Computed values

With DD-PBE0 on HSE06 geometries, we obtain for interstitial Mo in monoclinic HfO2 [P21/c] (charge -1, spin 1/2, about C1 symmetry, nucleus: Mo with 5 O at 2.12 to 2.36 Å and 3 Hf at 2.53 to 2.82 Å, part of the defect and with the most spin) (remark: not checked against measurements) a quadrupole coupling eQVzz/h of ⁹⁵Mo of 4.60 MHz.